First-principles data

- 4H-silicon carbide, Ta<sub>Si</sub> center, 4H polytype, charge 0, spin 1/2, on the quasi-cubic site of Si, about C1 symmetry, nucleus: Si with 4 C at 1.87 to 1.90 Å, 3.21 Å from the atom with the most spin: DD-PBE0 on HSE06 geometries (remark: not fully relaxed; the isotropic part lacks core polarization) ²⁹Si a<sub>iso</sub> -64.7 MHz, anisotropic part b of the silicon-29 hyperfine interaction (where A∥ = a + 2b) -2.62 MHz
- diamond cubic Si (Fd-3m), Au on Si's site next to interstitial Fe, charge 0, spin 3/2, about Cs symmetry, nucleus: Si with 4 Si at 2.35 to 2.41 Å and 1 Fe at 2.64 Å, 2.64 Å from the atom with the most spin: r2SCAN on HSE06 geometries (remark: the isotropic part lacks core polarization) ²⁹Si a<sub>iso</sub> -4.63 MHz, anisotropic part b of the silicon-29 hyperfine interaction (where A∥ = a + 2b) -1.23 MHz
- HfSiO4 (I41/amd), B on Si's site next to interstitial H, charge +1, spin 1/2, about C1 symmetry, nucleus: Si with 4 O at 1.62 to 1.63 Å, 3.2 Å from the atom with the most spin: PBEsol on HSE06 geometries (remark: the isotropic part lacks core polarization) ²⁹Si a<sub>iso</sub> 2.34 MHz, anisotropic part b of the silicon-29 hyperfine interaction (where A∥ = a + 2b) -0.25 MHz